Calculated properties

Formula; Functional; Remark; Result
amorphous Nb55Ga45 oxide; r2SCAN+rVV10; "a learned potential made the glass; this method failed its lab check; its conductivities tend to be low"; Allen-Feldman thermal conductivity (600 K) 0.808 W/(m K)
a-Si-N-H (30 at.% N and 12 at.% H, balance Si, mass density 2.165 g cm⁻³); r2SCAN+rVV10; "a learned potential made the glass; this method failed its lab check; its conductivities tend to be low"; "Allen-Feldman thermal conductivity (100 K) 0.370 W/(m K); Allen-Feldman thermal conductivity (150 K) 0.519 W/(m K); Allen-Feldman thermal conductivity (200 K) 0.614 W/(m K); Allen-Feldman thermal conductivity (250 K) 0.676 W/(m K); Allen-Feldman thermal conductivity (400 K) 0.769 W/(m K); Allen-Feldman thermal conductivity (500 K) 0.798 W/(m K)"
a-Ge0.37Te0.56Se0.07; r2SCAN+rVV10; "a learned potential made the glass; this method failed its lab check; its conductivities tend to be low"; "Allen-Feldman thermal conductivity (100 K) 0.130 W/(m K); Allen-Feldman thermal conductivity (150 K) 0.135 W/(m K); Allen-Feldman thermal conductivity (200 K) 0.137 W/(m K); Allen-Feldman thermal conductivity (250 K) 0.138 W/(m K); Allen-Feldman thermal conductivity (400 K) 0.139 W/(m K); Allen-Feldman thermal conductivity (500 K) 0.139 W/(m K)"
a-Hf0.74Sc0.26O1.87; r2SCAN+rVV10; "a learned potential made the glass; this method failed its lab check; its conductivities tend to be low"; Allen-Feldman thermal conductivity (600 K) 1.01 W/(m K)
a-Sn–O (33.3 at.% Sn and 66.7 at.% O); r2SCAN+rVV10; "a learned potential made the glass; this method failed its lab check; its conductivities tend to be low"; Allen-Feldman thermal conductivity (600 K) 0.895 W/(m K)
amorphous Sb27S73; r2SCAN+rVV10; "a learned potential made the glass; this method failed its lab check; its conductivities tend to be low"; Allen-Feldman thermal conductivity (600 K) 0.176 W/(m K)
a-Si0.34Te0.66; r2SCAN+rVV10; "a learned potential made the glass; this method failed its lab check; its conductivities tend to be low"; "Allen-Feldman thermal conductivity (100 K) 0.106 W/(m K); Allen-Feldman thermal conductivity (150 K) 0.112 W/(m K); Allen-Feldman thermal conductivity (200 K) 0.116 W/(m K); Allen-Feldman thermal conductivity (250 K) 0.118 W/(m K); Allen-Feldman thermal conductivity (400 K) 0.121 W/(m K); Allen-Feldman thermal conductivity (500 K) 0.121 W/(m K)"
a-SiO2–PbO (66.7 mol% SiO2, 33.3 mol% PbO); r2SCAN+rVV10; "a learned potential made the glass; this method failed its lab check; its conductivities tend to be low"; "Allen-Feldman thermal conductivity (100 K) 0.275 W/(m K); Allen-Feldman thermal conductivity (150 K) 0.367 W/(m K); Allen-Feldman thermal conductivity (200 K) 0.434 W/(m K); Allen-Feldman thermal conductivity (250 K) 0.482 W/(m K); Allen-Feldman thermal conductivity (400 K) 0.571 W/(m K); Allen-Feldman thermal conductivity (500 K) 0.604 W/(m K)"
amorphous H50B20N18C12 at 2.376 g/cm³; r2SCAN+rVV10; "a learned potential made the glass; the glass is under strong stress; this method failed its lab check; its conductivities tend to be low"; Allen-Feldman thermal conductivity (600 K) 2.19 W/(m K)
a-B0.52C0.48 (mass density 2.981 g cm⁻³); r2SCAN+rVV10; "a learned potential made the glass; the glass is under strong stress; this method failed its lab check; its conductivities tend to be low"; Allen-Feldman thermal conductivity (600 K) 3.00 W/(m K)
a-Si0.15As0.06Se0.79; r2SCAN+rVV10; "a learned potential made the glass; this method failed its lab check; its conductivities tend to be low"; Allen-Feldman thermal conductivity (600 K) 0.127 W/(m K)
a-Si-H (46 at.% H, balance Si, mass density 1.704 g cm⁻³); r2SCAN+rVV10; "a learned potential made the glass; this method failed its lab check; its conductivities tend to be low"; Allen-Feldman thermal conductivity (600 K) 0.458 W/(m K)